| crystal | space group | method | bulk modulus [GPa] |
|---|---|---|---|
| La2W2O9 | P21/c | DFT-r2SCAN | 119 |
| Cu₂Th₃S₇ | P2₁/c, #14 | DFT-r2SCAN | 70 |